CaFe3O6 (C2/m)
functional: r2SCAN meta-GGA
density: 4.00 g/cm^3
ΔE vs. competing phases: 108 meV atom⁻¹
energy of cohesion: 5.19 eV/atom

guanajuatite (Bi<sub>2</sub>Se<sub>3</sub>)
functional: r2SCAN+rVV10
E<sub>f</sub>: -0.43 eV/atom
experimental value: Bi2Se3 (R-3m): formation enthalpy -33.45 kcal/mol (298 K, thermochemical measurement)

monoclinic Nb<sub>6</sub>Co<sub>4</sub>Al<sub>3</sub> (C2/m, no. 12)
functional: r2SCAN meta-GGA
largest atomic magnetic moment: 1.53 Bohr magnetons
magnetic polarization J: 0.00 T
magnitude of the spin polarisation P at the Fermi energy: 0.0 %
energy change from FM to the most stable non-FM ordering: -9 meV per magnetic atom

tetragonal EuRhH<sub>2</sub> (P4/mmm, no. 123)
functional: r2SCAN meta-GGA
mean atomic volume: 12.5 Å^3/atom

monoclinic K<sub>4</sub>Ni<sub>3</sub>FeO<sub>8</sub> (P2, no. 3)
functional: r2SCAN+U
remark: the magnetic order is undecided
net magnetic moment μ: 0.12 μ_B/atom

hexagonal CaCuAs (P6<sub>3</sub>/mmc, no. 194)
functional: r2SCAN with spin-orbit coupling
VBM spin splitting (r2SCAN): 0.000 meV
r2SCAN Rashba coefficient α<sub>R</sub> at the valence band maximum: 0.00 eV Å
r2SCAN spin splitting at the conduction band minimum: 0.000 meV
α<sub>R</sub> (CBM, r2SCAN): 0.00 eV Å
r2SCAN VBM valley splitting: 0.000 meV

rhombohedral LiMn<sub>2</sub>AsO<sub>6</sub> (R3, no. 146), ion: Li, by: vacancy, directions: 1
functional: a learned potential (on structures that it relaxed and DFT didn't)
ML-potential V_Li hopping barrier E<sub>mig</sub> for the easiest percolating pathway: 1.44 eV

CdZrF6 (R-3)
functional: r2SCAN+U
high-frequency dielectric constant: 2.13
lowest zone-center optical phonon frequency: 67 1/cm
highest zone-centre vibrational frequency including the LO shift: 629 1/cm

orthorhombic La<sub>2</sub>PtSi<sub>3</sub> (Pmma, no. 51)
functional: r2SCAN meta-GGA
mean atomic volume: 22.0 Å^3/atom

hexagonal Mn(OH)<sub>3</sub> (P6<sub>3</sub>, no. 173)
functional: r2SCAN+rVV10
largest atomic magnetic moment: 3.48 Bohr magnetons
magnetic polarization J: 0.91 T
magnitude of the spin polarisation P at the Fermi energy: 100 %
energy change from FM to the most stable non-FM ordering: 37 meV per magnetic atom

monoclinic NiReO<sub>4</sub> (P2<sub>1</sub>/c, no. 14)
functional: r2SCAN+U
remark: the magnetic order is undecided
largest atomic magnetic moment: 1.65 Bohr magnetons
magnetic polarization J: 0.25 T
magnitude of the spin polarisation P at the Fermi energy: 64 %
energy change from FM to the most stable non-FM ordering: 7 meV per magnetic atom

ThFeNi2Pt2 (Amm2)
functional: r2SCAN meta-GGA
E<sub>f</sub>: -0.59 eV/atom

tetragonal SrLaCuO<sub>4</sub> (I4mm, no. 107)
functional: HSE06 hybrid DFT
largest atomic magnetic moment: 0.99 Bohr magnetons
magnetic polarization J: 0.00 T
energy change from FM to the most stable non-FM ordering: -454 meV per magnetic atom

monoclinic MnHfO<sub>4</sub> (P2/c, no. 13)
functional: r2SCAN+rVV10
largest atomic magnetic moment: 2.39 Bohr magnetons
magnetic polarization J: 0.00 T
energy change from FM to the most stable non-FM ordering: -36 meV per magnetic atom

CuMgMn3O8 (C2/m)
functional: r2SCAN meta-GGA
largest atomic magnetic moment: 2.53 Bohr magnetons
magnetic polarization J: 0.00 T
energy change from FM to the most stable non-FM ordering: -11.7 meV per magnetic atom

tetragonal NpRh<sub>2</sub>GaSi (P4/nmm, no. 129)
functional: r2SCAN meta-GGA
largest atomic magnetic moment: 3.63 Bohr magnetons
magnetic polarization J: 0.00 T
magnitude of the spin polarisation P at the Fermi energy: 0.0 %
energy change from FM to the most stable non-FM ordering: -18 meV per magnetic atom

orthorhombic Na<sub>2</sub>Y<sub>3</sub>CuGe<sub>3</sub> (Amm2, no. 38)
functional: r2SCAN meta-GGA
B<sub>0</sub>: 54 GPa

tetragonal Sr<sub>7</sub>Hg<sub>4</sub>Cd<sub>3</sub> (P4/mmm, no. 123)
functional: r2SCAN meta-GGA
mean atomic volume: 32.0 Å^3/atom

cubic TlAlO<sub>2</sub> (Fd-3m, no. 227)
functional: G0W0 with spin-orbit coupling
calculated electronic band gap: 3.26 eV

Li2AlBO4 (I-4)
functional: r2SCAN meta-GGA
net magnetic moment μ: 0.00 μ_B/atom

alpha-Fe<sub>2</sub>O<sub>3</sub>, transition: Néel
functional: PBE force theorem, mean field
MFA Néel temperature from force-theorem J<sub>ij</sub>: 1841 K

tetragonal BaAg<sub>2</sub>SiS<sub>4</sub> (I-42m, no. 121)
functional: HSE06 hybrid DFT
E<sub>f</sub>: -1.04 eV/atom

Cu2Cd3Ni2O8 (C2/m)
functional: r2SCAN meta-GGA
largest atomic magnetic moment: 1.63 Bohr magnetons
magnetic polarization J: 0.00 T
energy change from FM to the most stable non-FM ordering: -3 meV per magnetic atom

orthorhombic BaCuO<sub>2</sub> (Cmcm, no. 63)
functional: r2SCAN meta-GGA
mean atomic volume: 18.0 Å^3/atom

tetragonal UB<sub>4</sub> (P4/mbm, no. 127)
functional: r2SCAN meta-GGA
net magnetic moment μ: 0.00 μ_B/atom

hexagonal Li<sub>2</sub>O (P6<sub>3</sub>mc, no. 186)
functional: DFT (PBE)
E<sub>f</sub>: -1.80 eV/atom
experimental value: Li2O (Fm-3m): formation enthalpy -2.057 eV/atom (298 K)

monoclinic FeRe<sub>2</sub>O<sub>8</sub> (C2/m, no. 12)
functional: r2SCAN+rVV10
calculated electronic band gap: 0.00 eV

Dy2Ga7Ge5 (P1)
functional: DFT (PBEsol)
density: 6.32 g/cm^3
DOS at E<sub>F</sub>: 0.29 per eV per atom

cubic CsK<sub>2</sub>Sb (Fm-3m, no. 225)
functional: HSEsol
calculated direct gap E<sub>g</sub>^dir: 1.71 eV
calculated E<sub>g</sub>^SOC: 1.53 eV
density: 3.56 g/cm^3
ΔE vs. competing phases: -6 meV atom⁻¹
experimental value: band gap 1.0 eV (cubic, AlCu2Mn type, p-type), band gap 1.0 eV (cubic, p-type photocathode)

orthorhombic TbInS<sub>3</sub> (Cmcm, no. 63)
functional: r2SCAN meta-GGA
remark: 4f levels left out
calculated direct gap E<sub>g</sub>^dir: 1.65 eV

cubic Sr<sub>2</sub>HgPb (Fm-3m, no. 225)
functional: r2SCAN+rVV10
G-modulus: 26 GPa
Young's modulus (Y): 62 GPa

orthorhombic LaAl (Cmcm, no. 63)
functional: r2SCAN meta-GGA
density: 4.60 g/cm^3
ΔE vs. competing phases: 56 meV atom⁻¹
energy of cohesion: 4.17 eV/atom
DOS at E<sub>F</sub>: 0.77 per eV per atom